Relaxed structures from a DFT study of the reaction SbH* → Sb* + H* (decomposition of an adsorbed fragment; the group's H moves to a surface Ge atom that is two bonds from its site) bridging the two atoms of one dimer (Ge and Ge) on otherwise clean Ge(001)-2×1

They can include metastable forms and reference structures, such as a clean host or a free molecule. Learned potentials proposed many of the starting structures, and made any amorphous part.

A slab (Ge112H33Sb), relaxed in r2SCAN+rVV10 with the first 64 atoms held:
146
Lattice="16.001 0 0 0 16.001 0 0 0 25" pbc="T T F"
H 2 0.829 6
H 6 0.829 6
H 10.001 0.829 6
H 14.001 0.829 6
H 2 3.171 6
H 6 3.171 6
H 10.001 3.171 6
H 14.001 3.171 6
H 2 4.829 6
H 6 4.829 6
H 10.001 4.829 6
H 14.001 4.829 6
H 2 7.171 6
H 6 7.171 6
H 10.001 7.171 6
H 14.001 7.171 6
H 2 8.83 6
H 6 8.83 6
H 10.001 8.83 6
H 14.001 8.83 6
H 2 11.172 6
H 6 11.172 6
H 10.001 11.172 6
H 14.001 11.172 6
H 2 12.83 6
H 6 12.83 6
H 10.001 12.83 6
H 14.001 12.83 6
H 2 15.172 6
H 6 15.172 6
H 10.001 15.172 6
H 14.001 15.172 6
Ge 2 2 7
Ge 6 2 7
Ge 10.001 2 7
Ge 14.001 2 7
Ge 2 6 7
Ge 6 6 7
Ge 10.001 6 7
Ge 14.001 6 7
Ge 2 10.001 7
Ge 6 10.001 7
Ge 10.001 10.001 7
Ge 14.001 10.001 7
Ge 2 14.001 7
Ge 6 14.001 7
Ge 10.001 14.001 7
Ge 14.001 14.001 7
Ge 0 2 8.414
Ge 4 2 8.414
Ge 8.001 2 8.414
Ge 12.001 2 8.414
Ge 0 6 8.414
Ge 4 6 8.414
Ge 8.001 6 8.414
Ge 12.001 6 8.414
Ge 0 10.001 8.414
Ge 4 10.001 8.414
Ge 8.001 10.001 8.414
Ge 12.001 10.001 8.414
Ge 0 14.001 8.414
Ge 4 14.001 8.414
Ge 8.001 14.001 8.414
Ge 12.001 14.001 8.414
Ge 4.063 0 9.823
Ge 7.989 0 9.825
Ge 12.06 0 9.826
Ge 15.986 0 9.826
Ge 4.016 4 9.823
Ge 7.94 3.997 9.82
Ge 12.016 3.995 9.816
Ge 15.944 3.999 9.821
Ge 4.069 8 9.829
Ge 7.992 8.001 9.832
Ge 12.038 8 9.832
Ge 15.988 8.001 9.827
Ge 4.016 12.001 9.823
Ge 7.941 12.004 9.821
Ge 12.016 12.005 9.815
Ge 15.944 12.002 9.821
Ge 2.031 0.002 11.145
Ge 1.971 4.001 11.145
Ge 9.977 3.992 11.13
Ge 2.033 8.001 11.146
Ge 1.971 12.001 11.145
Ge 9.978 12.004 11.131
Ge 10.02 8.001 11.185
Ge 10.032 15.999 11.154
Ge 6.03 0.001 11.328
Ge 14.027 0.001 11.331
Ge 5.973 4.003 11.327
Ge 13.973 3.992 11.318
Ge 6.036 8.002 11.343
Ge 14.016 8.001 11.319
Ge 5.972 12 11.327
Ge 13.972 12.011 11.317
Ge 1.999 2.001 12.534
Ge 9.992 2.004 12.532
Ge 2.002 6 12.535
Ge 9.963 5.968 12.528
Ge 2.003 10.002 12.536
Ge 9.965 10.03 12.536
Ge 1.999 14.002 12.532
Ge 9.993 13.992 12.53
Ge 5.996 2.002 12.785
Ge 14 2.002 12.792
Ge 6.012 5.99 12.801
Ge 14.021 5.995 12.773
Ge 6.012 10.013 12.801
Ge 14.022 10.008 12.769
Ge 5.997 14.001 12.786
Ge 14 14.001 12.794
Ge 3.912 1.875 14.128
Ge 11.907 1.855 14.127
Ge 0.086 2.127 14.129
Ge 8.079 2.126 14.131
Ge 0.092 5.867 14.132
Ge 8.104 5.86 14.127
Ge 11.914 5.987 14.079
Ge 3.918 6.13 14.128
Ge 3.919 9.874 14.127
Ge 11.919 10.023 14.082
Ge 0.091 10.13 14.132
Ge 8.102 10.143 14.131
Ge 0.088 13.869 14.129
Ge 8.081 13.867 14.126
Ge 3.912 14.131 14.127
Ge 11.908 14.148 14.127
Ge 3.012 4.005 14.915
Ge 0.989 7.998 14.917
Ge 3.014 12.001 14.916
Ge 0.988 15.999 14.915
Ge 8.987 15.998 14.903
Ge 10.953 3.933 14.959
Ge 10.953 12.074 14.965
Ge 8.647 7.999 15.193
Ge 11.137 8.004 15.206
Ge 3.377 0.002 15.74
Ge 11.373 0.001 15.744
Ge 0.622 3.995 15.745
Ge 3.38 8.003 15.741
Ge 0.622 12.002 15.745
Ge 8.566 3.993 15.757
Ge 8.564 12.008 15.767
H 9.912 9.675 17.541
Sb 9.922 7.954 17.563

A slab (Ge112H33Sb), relaxed in r2SCAN+rVV10 with the first 64 atoms held:
146
Lattice="16.001 0 0 0 16.001 0 0 0 25" pbc="T T F"
H 2 0.829 6
H 6 0.829 6
H 10.001 0.829 6
H 14.001 0.829 6
H 2 3.171 6
H 6 3.171 6
H 10.001 3.171 6
H 14.001 3.171 6
H 2 4.829 6
H 6 4.829 6
H 10.001 4.829 6
H 14.001 4.829 6
H 2 7.171 6
H 6 7.171 6
H 10.001 7.171 6
H 14.001 7.171 6
H 2 8.83 6
H 6 8.83 6
H 10.001 8.83 6
H 14.001 8.83 6
H 2 11.172 6
H 6 11.172 6
H 10.001 11.172 6
H 14.001 11.172 6
H 2 12.83 6
H 6 12.83 6
H 10.001 12.83 6
H 14.001 12.83 6
H 2 15.172 6
H 6 15.172 6
H 10.001 15.172 6
H 14.001 15.172 6
Ge 2 2 7
Ge 6 2 7
Ge 10.001 2 7
Ge 14.001 2 7
Ge 2 6 7
Ge 6 6 7
Ge 10.001 6 7
Ge 14.001 6 7
Ge 2 10.001 7
Ge 6 10.001 7
Ge 10.001 10.001 7
Ge 14.001 10.001 7
Ge 2 14.001 7
Ge 6 14.001 7
Ge 10.001 14.001 7
Ge 14.001 14.001 7
Ge 0 2 8.414
Ge 4 2 8.414
Ge 8.001 2 8.414
Ge 12.001 2 8.414
Ge 0 6 8.414
Ge 4 6 8.414
Ge 8.001 6 8.414
Ge 12.001 6 8.414
Ge 0 10.001 8.414
Ge 4 10.001 8.414
Ge 8.001 10.001 8.414
Ge 12.001 10.001 8.414
Ge 0 14.001 8.414
Ge 4 14.001 8.414
Ge 8.001 14.001 8.414
Ge 12.001 14.001 8.414
Ge 4.015 0 9.826
Ge 7.94 0 9.825
Ge 12.013 0 9.826
Ge 15.938 0 9.823
Ge 4.059 3.999 9.821
Ge 7.985 3.995 9.815
Ge 12.063 3.996 9.819
Ge 15.986 4 9.823
Ge 4.014 8 9.827
Ge 7.963 8.001 9.831
Ge 12.01 8 9.832
Ge 15.932 8.001 9.829
Ge 4.059 12.002 9.82
Ge 7.987 12.006 9.816
Ge 12.062 12.004 9.821
Ge 15.987 12.002 9.824
Ge 1.969 0.001 11.144
Ge 2.031 4.002 11.144
Ge 10.025 3.995 11.128
Ge 1.967 8.001 11.147
Ge 2.031 12.003 11.144
Ge 10.026 12.007 11.132
Ge 9.969 0 11.152
Ge 9.98 8.001 11.184
Ge 5.975 -0.001 11.332
Ge 13.972 0 11.329
Ge 6.03 3.99 11.318
Ge 14.03 4.002 11.327
Ge 5.986 7.999 11.32
Ge 13.966 8.001 11.343
Ge 6.03 12.009 11.317
Ge 14.03 11.998 11.327
Ge 2.002 2.002 12.532
Ge 10.012 2.007 12.527
Ge 1.999 6.001 12.538
Ge 10.041 5.969 12.528
Ge 2 10.003 12.533
Ge 10.038 10.031 12.535
Ge 2.003 14.003 12.535
Ge 10.011 13.997 12.533
Ge 6.002 2 12.794
Ge 14.007 2.001 12.787
Ge 5.984 5.992 12.772
Ge 13.992 5.989 12.8
Ge 5.98 10.006 12.771
Ge 13.992 10.012 12.803
Ge 6.003 13.998 12.792
Ge 14.008 13.999 12.785
Ge 0.091 1.87 14.128
Ge 8.098 1.851 14.123
Ge 3.913 2.128 14.128
Ge 11.922 2.126 14.126
Ge 3.912 5.866 14.134
Ge 11.9 5.861 14.127
Ge 8.089 5.984 14.081
Ge 0.083 6.127 14.129
Ge 0.085 9.869 14.128
Ge 8.084 10.019 14.082
Ge 3.909 10.13 14.131
Ge 11.9 10.143 14.132
Ge 3.917 13.868 14.131
Ge 11.926 13.868 14.129
Ge 0.09 14.127 14.129
Ge 8.095 14.147 14.127
Ge 0.987 4 14.918
Ge 3.014 7.997 14.917
Ge 0.988 11.996 14.916
Ge 3.015 15.998 14.913
Ge 11.017 15.997 14.905
Ge 9.054 3.928 14.957
Ge 9.051 12.071 14.966
Ge 8.869 8.001 15.205
Ge 11.359 7.998 15.195
Ge 8.63 -0.001 15.743
Ge 3.38 3.994 15.747
Ge 0.623 7.998 15.741
Ge 3.38 12 15.747
Ge 0.626 15.999 15.741
Ge 11.442 3.993 15.76
Ge 11.438 12.007 15.769
Sb 10.082 7.944 17.564
H 10.088 9.666 17.558

A slab (Ge112H33Sb), relaxed in r2SCAN+rVV10 with the first 64 atoms held:
146
Lattice="16.001 0 0 0 16.001 0 0 0 25" pbc="T T F"
H 2 0.829 6
H 6 0.829 6
H 10.001 0.829 6
H 14.001 0.829 6
H 2 3.171 6
H 6 3.171 6
H 10.001 3.171 6
H 14.001 3.171 6
H 2 4.829 6
H 6 4.829 6
H 10.001 4.829 6
H 14.001 4.829 6
H 2 7.171 6
H 6 7.171 6
H 10.001 7.171 6
H 14.001 7.171 6
H 2 8.83 6
H 6 8.83 6
H 10.001 8.83 6
H 14.001 8.83 6
H 2 11.172 6
H 6 11.172 6
H 10.001 11.172 6
H 14.001 11.172 6
H 2 12.83 6
H 6 12.83 6
H 10.001 12.83 6
H 14.001 12.83 6
H 2 15.172 6
H 6 15.172 6
H 10.001 15.172 6
H 14.001 15.172 6
Ge 2 2 7
Ge 6 2 7
Ge 10.001 2 7
Ge 14.001 2 7
Ge 2 6 7
Ge 6 6 7
Ge 10.001 6 7
Ge 14.001 6 7
Ge 2 10.001 7
Ge 6 10.001 7
Ge 10.001 10.001 7
Ge 14.001 10.001 7
Ge 2 14.001 7
Ge 6 14.001 7
Ge 10.001 14.001 7
Ge 14.001 14.001 7
Ge 0 2 8.414
Ge 4 2 8.414
Ge 8.001 2 8.414
Ge 12.001 2 8.414
Ge 0 6 8.414
Ge 4 6 8.414
Ge 8.001 6 8.414
Ge 12.001 6 8.414
Ge 0 10.001 8.414
Ge 4 10.001 8.414
Ge 8.001 10.001 8.414
Ge 12.001 10.001 8.414
Ge 0 14.001 8.414
Ge 4 14.001 8.414
Ge 8.001 14.001 8.414
Ge 12.001 14.001 8.414
Ge 4.024 -0.001 9.833
Ge 7.949 0.001 9.836
Ge 12.007 0.004 9.833
Ge 4.046 3.993 9.807
Ge 7.984 4.005 9.827
Ge 12.054 4.007 9.832
Ge 15.993 3.996 9.811
Ge 4.009 8.004 9.82
Ge 7.952 8 9.826
Ge 12.025 7.998 9.82
Ge 15.938 8.002 9.823
Ge 4.061 12.002 9.822
Ge 7.986 12.004 9.821
Ge 12.061 12.001 9.821
Ge 15.984 11.998 9.829
Ge 15.94 15.996 9.82
Ge 2.027 3.994 11.142
Ge 1.967 8.002 11.145
Ge 9.99 8.03 11.149
Ge 2.032 12.002 11.145
Ge 10.029 12.035 11.135
Ge 1.97 15.996 11.143
Ge 9.972 0.011 11.182
Ge 10.019 4.019 11.175
Ge 6.007 3.96 11.294
Ge 14.041 3.965 11.304
Ge 5.974 8.01 11.312
Ge 13.973 7.996 11.332
Ge 6.028 12.016 11.324
Ge 14.023 11.99 11.334
Ge 5.984 15.986 11.346
Ge 13.974 15.973 11.32
Ge 2.004 1.996 12.531
Ge 1.993 5.996 12.524
Ge 1.992 10.001 12.538
Ge 10.019 10.027 12.503
Ge 2 13.999 12.54
Ge 10.021 2.031 12.575
Ge 10.04 6.054 12.562
Ge 9.983 14.012 12.559
Ge 5.921 5.97 12.7
Ge 14.037 5.961 12.742
Ge 6.006 1.993 12.804
Ge 14.012 1.967 12.766
Ge 5.989 10.008 12.778
Ge 13.967 9.992 12.808
Ge 6.031 13.994 12.823
Ge 13.976 13.983 12.799
Ge 7.991 5.982 14.015
Ge 8.125 10.136 14.043
Ge 0.086 1.849 14.12
Ge 3.912 2.119 14.127
Ge 11.957 2.088 14.134
Ge 11.976 5.809 14.089
Ge 3.896 5.859 14.119
Ge 0.088 6.109 14.117
Ge 0.07 9.863 14.129
Ge 3.912 10.135 14.134
Ge 11.846 10.174 14.129
Ge 3.922 13.862 14.129
Ge 0.075 14.115 14.121
Ge 8.133 14.053 14.149
Ge 8.09 1.867 14.166
Ge 11.9 13.799 14.152
Ge 0.984 3.976 14.906
Ge 3.013 8 14.902
Ge 0.976 11.99 14.917
Ge 3.012 15.986 14.913
Ge 11.023 15.955 14.88
Ge 9.035 3.977 14.986
Ge 8.494 8.02 15.237
Ge 11.508 7.958 15.184
Ge 8.842 12.049 15.403
Ge 3.375 3.989 15.74
Ge 0.619 7.983 15.73
Ge 3.369 12.002 15.748
Ge 0.621 15.984 15.736
Ge 8.652 15.965 15.706
Ge 11.46 3.972 15.763
Ge 11.383 11.978 15.84
H 8.072 11.969 16.74
Sb 10.001 6.972 17.003

A slab (Ge112H33Sb), relaxed in r2SCAN+rVV10 with the first 64 atoms held:
146
Lattice="16.001 0 0 0 16.001 0 0 0 25" pbc="T T F"
H 2 0.829 6
H 6 0.829 6
H 10.001 0.829 6
H 14.001 0.829 6
H 2 3.171 6
H 6 3.171 6
H 10.001 3.171 6
H 14.001 3.171 6
H 2 4.829 6
H 6 4.829 6
H 10.001 4.829 6
H 14.001 4.829 6
H 2 7.171 6
H 6 7.171 6
H 10.001 7.171 6
H 14.001 7.171 6
H 2 8.83 6
H 6 8.83 6
H 10.001 8.83 6
H 14.001 8.83 6
H 2 11.172 6
H 6 11.172 6
H 10.001 11.172 6
H 14.001 11.172 6
H 2 12.83 6
H 6 12.83 6
H 10.001 12.83 6
H 14.001 12.83 6
H 2 15.172 6
H 6 15.172 6
H 10.001 15.172 6
H 14.001 15.172 6
Ge 2 2 7
Ge 6 2 7
Ge 10.001 2 7
Ge 14.001 2 7
Ge 2 6 7
Ge 6 6 7
Ge 10.001 6 7
Ge 14.001 6 7
Ge 2 10.001 7
Ge 6 10.001 7
Ge 10.001 10.001 7
Ge 14.001 10.001 7
Ge 2 14.001 7
Ge 6 14.001 7
Ge 10.001 14.001 7
Ge 14.001 14.001 7
Ge 0 2 8.414
Ge 4 2 8.414
Ge 8.001 2 8.414
Ge 12.001 2 8.414
Ge 0 6 8.414
Ge 4 6 8.414
Ge 8.001 6 8.414
Ge 12.001 6 8.414
Ge 0 10.001 8.414
Ge 4 10.001 8.414
Ge 8.001 10.001 8.414
Ge 12.001 10.001 8.414
Ge 0 14.001 8.414
Ge 4 14.001 8.414
Ge 8.001 14.001 8.414
Ge 12.001 14.001 8.414
Ge 4.029 -0.001 9.835
Ge 7.949 0.003 9.838
Ge 12.001 0.004 9.836
Ge 4.045 3.992 9.806
Ge 7.984 4.004 9.826
Ge 12.052 4.007 9.833
Ge 15.991 3.995 9.812
Ge 4.013 8.005 9.822
Ge 7.952 8 9.826
Ge 12.021 7.999 9.822
Ge 15.941 8.002 9.821
Ge 4.062 12.002 9.821
Ge 7.98 12.003 9.821
Ge 12.056 11.999 9.817
Ge 15.985 11.998 9.831
Ge 15.944 15.997 9.818
Ge 2.026 3.995 11.141
Ge 1.969 8.002 11.144
Ge 2.034 12.001 11.146
Ge 10.027 12.031 11.13
Ge 1.972 15.996 11.141
Ge 9.967 0.009 11.191
Ge 10.017 4.018 11.176
Ge 9.985 8.029 11.154
Ge 6.006 3.96 11.292
Ge 14.039 3.966 11.306
Ge 5.978 8.02 11.317
Ge 13.975 7.99 11.327
Ge 6.022 12.02 11.327
Ge 14.016 11.987 11.328
Ge 13.976 15.981 11.313
Ge 5.989 15.982 11.354
Ge 2.005 1.996 12.529
Ge 1.993 5.996 12.524
Ge 1.996 9.999 12.538
Ge 9.986 10.028 12.506
Ge 2.004 14.001 12.539
Ge 10.011 2.033 12.584
Ge 10.037 6.051 12.562
Ge 9.956 14 12.555
Ge 5.919 5.972 12.694
Ge 14.036 5.961 12.745
Ge 6.005 1.995 12.804
Ge 14.011 1.968 12.771
Ge 6.012 10.016 12.785
Ge 13.988 9.988 12.801
Ge 6.055 13.994 12.836
Ge 13.998 13.987 12.782
Ge 7.985 5.988 14.013
Ge 0.088 1.85 14.118
Ge 3.91 2.119 14.125
Ge 11.955 2.118 14.14
Ge 11.974 5.815 14.086
Ge 3.898 5.862 14.118
Ge 0.089 6.112 14.117
Ge 0.08 9.863 14.136
Ge 3.922 10.137 14.127
Ge 11.847 10.08 14.092
Ge 8.125 10.256 14.083
Ge 3.932 13.862 14.122
Ge 11.901 13.915 14.104
Ge 0.083 14.117 14.126
Ge 8.082 1.873 14.179
Ge 8.142 13.937 14.193
Ge 10.975 0.015 14.903
Ge 0.984 3.979 14.905
Ge 3.022 8.005 14.902
Ge 0.985 11.992 14.919
Ge 3.018 15.983 14.912
Ge 9.029 3.989 15.002
Ge 11.508 7.925 15.241
Ge 8.494 8.063 15.175
Ge 11.082 12.002 15.435
Ge 3.375 3.99 15.737
Ge 0.626 7.982 15.735
Ge 3.378 12.003 15.742
Ge 8.613 15.937 15.685
Ge 0.625 15.988 15.738
Ge 11.458 3.995 15.769
Ge 8.541 12.031 15.817
H 11.89 11.988 16.751
Sb 9.903 6.958 16.991
